DFT results

Within AM05, a neutral missing gold atom (V_Au) in Au3Ag7Al (space group P3, #143) (33-atom cell, from the pure elements) (remark: doubtful: it includes the strain energy of another functional's geometry) is found to have an E_f of 1.30 eV. Neutral yttrium on the silver site (Y_Ag) (6-fold site) in YAg5 (space group F-43m, #216) (24-atom cell, Ag-rich) was studied in HSE (remark: doubtful: it includes the strain energy of another functional's geometry), where its E_f equals 1.49 eV. Within r²SCAN, BaSr2ZnF8 (space group P2/m, #10) is found to have a unit-cell edge length a of 4.239 angstrom, a b lattice parameter of 7.946 angstrom and a lattice constant c of 5.619 angstrom. Within GGA-PBEsol, carbon replacing nitrogen (C_N) (site 2 of 2) in Hf4CrN3 (space group P6_3/mmc, #194) (5.56% C) is found to have a mean density of states in a window of roughly ±0.4 eV centred on EF of 0.479 states/eV per atom, a spin polarization ratio near the Fermi energy of 5.65 %, a net spin magnetic moment per cell of 13.81 μB and a maximum site-projected spin moment of 2.358 μB. Sodium replacing rubidium (Na_Rb) in RbKAgP (space group Amm2, #38) (1 in 8) was studied in r²SCAN+SOC (remark: doubtful: it includes the strain energy of another functional's geometry), where its substitutional energy equals 0.15 eV. Ta6Al7 (space group R-3m, #166) was studied in GGA-PBEsol, where its C33 equals 316.4 GPa, its C44 equals 85.32 GPa, its ν (Hill average) equals 0.254, its longitudinal sound velocity vl (polycrystalline) equals 5.415 km s⁻¹, its aggregate shear-wave velocity VS equals 3.111 km s⁻¹ and its Debye temperature derived from elastic moduli equals 409.1 K. Within r²SCAN, Sn substituting for Si (6-fold site) in SrAu3Si2 (space group P-1) (1 in 8) is found to have a mean density of states in a window of roughly ±0.4 eV centred on EF of 0.345 states/eV per atom. Within PET-OMat-S+D3(BJ) (machine-learned potential), a neutral missing selenium atom (V_Se) (site 1 of 5) in In3Ga5Se5S3 (space group P3m1, #156) (64-atom cell, from the pure elements) is found to have an E_f of 2.84 eV. Within PET-OMat-S (machine-learned potential), the (1 1 0) YScCu surface (space group I4mm, #107) (7.0 Å film) is found to have an E_surf of 0.88 J m⁻². Within r²SCAN-L, nickel replacing zinc (Ni_Zn) (site 2 of 3) in Y6Zn5Sn (space group C2/m, #12) (1 in 10) is found to have a mean density of states in a window of roughly ±0.4 eV centred on EF of 0.712 states/eV per atom. Bismuth replacing tellurium (Bi_Te) in Cs2Mn3Te4 (space group Ibam, #72) (1 in 16) was studied in r²SCAN+rVV10 (remark: not the ground state), where its computed maximum bandgap in the neighbourhood of the Fermi energy equals 0.435 eV and its computed gap between the highest occupied and lowest unoccupied levels equals 0.354 eV. Within WC, the (0 0 1) MnFe2 surface (space group Fmmm, #69) (17.9 Å film) (remark: doubtful: it includes the strain energy of another functional's geometry) is found to have an E_surf of 2.92 J m⁻². Bi2I5Br (space group P1) was studied in r²SCAN+D3(BJ), where its B0 equals 11 GPa. Sn substituting for Bi in Ni5GaBi (space group P4/mmm) (1 in 4) was studied in r²SCAN+SOC, where its mean density of states in a window of roughly ±0.4 eV centred on EF equals 0.719 states/eV per atom. Within GGA-PBEsol, SnGe3 (space group R-3m) is found to have a mean density of states in a window of roughly ±0.4 eV centred on EF of 0.085 states/eV per atom. Within MS0, the (1 1 0) MgScPtAu surface (space group F-43m, #216) (11.5 Å film) (remark: doubtful: it includes the strain energy of another functional's geometry) is found to have an E_surf of 1.29 J m⁻². A (0001) film of Mg6Ir2Rh (about 8 Å thick (on the ordered crystal's own axes), with In for the outermost Mg) was studied in r²SCAN, where its mean density of states in a window of roughly ±0.2 eV centred on EF equals 0.247 states/eV per atom. Within GGA-PBEsol, Co4Ni4Cu5Ru (space group Pm) is found to have an average distance from Cu to its 12 nearest neighbors of 2.512 angstrom and an average distance from Ru to its 12 nearest neighbors of 2.536 angstrom. the (1 1 1) Tl2ReCl6 surface (space group Fm-3m, #225) (5.6 Å film) was studied in PBEsol+SOC (remark: not the ground state), where its total magnetic moment per atom equals 0.33 μB per atom. A neutral missing platinum atom (V_Pt) (6-fold site) in CaMg2Pt9 (space group R-3m, #166) (36-atom cell, from the pure elements) was studied in PET-MAD-S 1.6 (machine-learned potential), where its E_f equals 1.66 eV. Within r²SCAN, yttrium replacing scandium (Y_Sc) (12-fold site) in Sc6ZnTe2 (space group P-62m, #189) (1 in 18) is found to have a substitutional energy of 0.33 eV. Sulfur replacing oxygen (S_O) in SrCu2O2 (space group I4_1/amd, #141) (1 in 20) was studied in r²SCAN+rVV10 (remark: doubtful: it includes the strain energy of another functional's geometry), where its substitutional energy equals 1.72 eV. Cd2HgZn3S6 (space group P3m1) was studied in r²SCAN+D3(BJ)-ATM, where its computed maximum bandgap in the neighbourhood of the Fermi energy equals 1.278 eV and its computed gap between the highest occupied and lowest unoccupied levels equals 1.278 eV. A (100) film of Sc2Au2Zn3 (about 9 Å thick (on the ordered crystal's own axes)) was studied in optPBE-vdW, where its mean density of states in a window of roughly ±0.2 eV centred on EF equals 0.791 states/eV per atom. Neutral molybdenum on the ruthenium site (Mo_Ru) in Nb2MoRu (space group P4/mmm, #123) (32-atom cell, from the pure elements) was studied in PET-MAD-S 1.6 (machine-learned potential), where its E_f equals 0.42 eV. Within HSE, the (1 0 0) YHOSe surface (space group P2_1/m, #11) (10.3 Å film) is found to have an E_vac − E_VBM of 5.77 eV. Sr2Al3 (space group Cmcm, #63) was studied in PET-OMAD-S (machine-learned potential), where its atomic volume equals 28.6 Å³ per atom. Neutral niobium on the gold site (Nb_Au) in Nb2VAu2 (space group I4/mmm, #139) (25-atom cell) was studied in r²SCAN, where its mean density of states in a window of roughly ±0.4 eV centred on EF equals 0.772 states/eV per atom. the (0 1 0) Sr3Cu2Ge3 surface (space group Cmcm, #63) (11.4 Å film) was studied in r²SCAN+rVV10, where its work function equals 3.17 eV. Within r²SCAN+SOC, a neutral missing hafnium atom (V_Hf) (next to 4 Ge) in Hf3Ge (space group P1, #1) (32-atom cell, Hf-rich) (remark: doubtful: it includes the strain energy of another functional's geometry) is found to have an E_f of 3.08 eV. Within rev-vdW-DF2, a neutral missing selenium atom (V_Se) (site 3 of 7) in TaMo3Se7Te (space group Cm, #8) (24-atom cell) is found to have a mean density of states in a window of roughly ±0.4 eV centred on EF of 0.267 states/eV per atom. Within SCAN+rVV10, Mo3PbO8 (space group Immm, #71) (remark: doubtful: it includes the strain energy of another functional's geometry) is found to have a ΔEf of -1.87 eV atom⁻¹.